Crystal	Symmetry	Case	Theory	Result
Pd5AlI2	I4/mmm	sheet, 2 layers	PBE+D3(BJ)	avg. NN distance rNN 2.696 Å; thickness between the outermost atoms 17.00 Å; mean interlayer spacing ⟨d⟩ 9.673 Å
Ta2TiC3	Immm	(001) surface, 14.1 Å film	GGA-PBE	avg. NN distance rNN 2.176 Å; z_max − z_min of the slab's atomic positions 12.55 Å; minimum atomic pair distance r_min 2.091 Å
CoNiB2	C2/m	(100) surface plane, 10.8-Å-thick slab	GGA-PBEsol	avg. NN distance rNN 1.935 Å; z_max − z_min of the slab's atomic positions 9.169 Å; minimum atomic pair distance r_min 1.800 Å
ordered WSi1.5Ge0.5	Amm2	(010) surface plane, 6.9-Å-thick slab	GGA-PBEsol	avg. NN distance rNN 2.533 Å; z_max − z_min of the slab's atomic positions 5.059 Å; minimum atomic pair distance r_min 2.467 Å
Ge2TeSe	-	sheet	GGA-PBE	avg. NN distance rNN 2.614 Å; thickness between the outermost atoms 3.115 Å; lattice parameter a 5.974 Å; b-axis length 5.999 Å; average distance d_avg from Se to the 3 nearest atoms 2.609 Å; average distance d_avg from Te to the 3 nearest atoms 2.846 Å
lead bromide	R-3m	ultrathin sheet, N = 2 layers	rVV10	avg. NN distance rNN 3.082 Å; thickness between the outermost atoms 9.722 Å; mean interlayer spacing ⟨d⟩ 6.288 Å
Pt3Ge	C2/m	(010) surface plane, 3.9-Å-thick slab	GGA-PBEsol	avg. NN distance rNN 2.398 Å; z_max − z_min of the slab's atomic positions 3.180 Å; minimum atomic pair distance r_min 2.335 Å
alpha-TiPt	-	(100) surface plane, 9.3-Å-thick slab	GGA-PBE	avg. NN distance rNN 2.683 Å; z_max − z_min of the slab's atomic positions 6.998 Å; minimum atomic pair distance r_min 2.649 Å
hcp Re	P63/mmc	(11-20) surface, 5.5 Å film	GGA-PBE	avg. NN distance rNN 2.572 Å; z_max − z_min of the slab's atomic positions 3.808 Å; minimum atomic pair distance r_min 2.572 Å
titanium phosphide	P6_3/mmc	(11-20) surface plane, 5.2-Å-thick slab	GGA-PBEsol	avg. NN distance rNN 2.353 Å; z_max − z_min of the slab's atomic positions 3.866 Å; minimum atomic pair distance r_min 2.304 Å
Al3NAs2	I-4m2	(100) surface, 3.8 Å film	GGA-PBE	avg. NN distance rNN 2.135 Å; z_max − z_min of the slab's atomic positions 4.070 Å; minimum atomic pair distance r_min 1.818 Å
YSc2InN4	I4/mmm	(100) surface plane, 4.6-Å-thick slab	GGA-PBEsol	avg. NN distance rNN 2.180 Å; z_max − z_min of the slab's atomic positions 2.772 Å; minimum atomic pair distance r_min 2.077 Å
Al2NP	P3m1	(11-20) surface, 6.9 Å film	GGA-PBEsol	avg. NN distance rNN 1.964 Å; z_max − z_min of the slab's atomic positions 6.364 Å; minimum atomic pair distance r_min 1.810 Å
YAuSn	-	(10-10)-oriented film, ≈8 Å thick, Sn → Al substitution at the outermost Sn sites	GGA-PBE	avg. NN distance rNN 2.756 Å; thickness between the outermost atoms 7.172 Å; minimum distance d_min from a substitution site to any atom in the rest of the slab 2.485 Å
AgSnTeSe	R3m	(11-20) surface, 4.2 Å film	GGA-PBE	avg. NN distance rNN 2.691 Å; z_max − z_min of the slab's atomic positions 2.326 Å; minimum atomic pair distance r_min 2.647 Å
zinc-blende cadmium telluride	-	(110) surface plane, 6.8-Å-thick slab	DFT-LDA	avg. NN distance rNN 2.744 Å; z_max − z_min of the slab's atomic positions 4.928 Å; minimum atomic pair distance r_min 2.733 Å
ordered Ga0.5Al0.5P0.5Sb0.5	R3m	(11-20) surface plane, 4.1-Å-thick slab	GGA-PBEsol	avg. NN distance rNN 2.382 Å; z_max − z_min of the slab's atomic positions 3.001 Å; minimum atomic pair distance r_min 2.290 Å
ordered Ga0.25Al0.75As0.25Sb0.75	R3m	(11-20) surface plane, 6.5-Å-thick slab	GGA-PBE	avg. NN distance rNN 2.606 Å; z_max − z_min of the slab's atomic positions 4.975 Å; minimum atomic pair distance r_min 2.449 Å
iron	-	(001)-oriented film, ≈13 Å thick, Fe → Ta substitution at the outermost Fe sites	GGA-PBEsol	avg. NN distance rNN 2.454 Å; thickness between the outermost atoms 11.77 Å; minimum distance d_min from a substitution site to any atom in the rest of the slab 2.592 Å
Ga2AlSb3	P3m1	(11-20) surface plane, 6.6-Å-thick slab	r²SCAN	avg. NN distance rNN 2.654 Å; z_max − z_min of the slab's atomic positions 4.883 Å; minimum atomic pair distance r_min 2.639 Å
InLiO	-	(110)-oriented film, ca. 9 Å thick, in the ordered crystal's own setting, outermost In sites occupied by Tl	GGA-PBE	avg. NN distance rNN 2.125 Å; thickness between the outermost atoms 7.182 Å; minimum distance d_min from a substitution site to any atom in the rest of the slab 2.262 Å
Au2CuSn3	P-3m1	(10-10) surface plane, 11.1-Å-thick slab	GGA-PBEsol	avg. NN distance rNN 2.671 Å; z_max − z_min of the slab's atomic positions 9.546 Å; minimum atomic pair distance r_min 2.589 Å
GeIn2Te4	R3m	ultrathin sheet, N = 2 layers	r²SCAN+rVV10	avg. NN distance rNN 2.890 Å; thickness between the outermost atoms 24.36 Å; mean interlayer spacing ⟨d⟩ 13.77 Å
ordered NiGe0.5Si0.5	P2_1	(001) surface plane, 4.6-Å-thick slab	GGA-PBEsol	avg. NN distance rNN 2.331 Å; z_max − z_min of the slab's atomic positions 3.210 Å; minimum atomic pair distance r_min 2.272 Å